{"formula": "perovskite CaTiO₃ with 2 Ca replaced by Nd and 2 Ti by Al in a supercell of 8 formula units", "case": "single special quasirandom structure, fully relaxed (zero stress), SG Pm", "xc": "r2SCAN+rVV10", "remark": "not checked against measurements", "effective coordination number (ECoN) of Ca": 8.1, "largest Ca displacement magnitude u_max from ideal positions [Å]": 0.28, "mean titanium–ligand distance [Å]": 1.946, "minimum Ti bond distance d_min [Å]": 1.887, "effective coordination number (ECoN) of Ti": 5.9, "largest Ti displacement magnitude u_max from ideal positions [Å]": 0.07}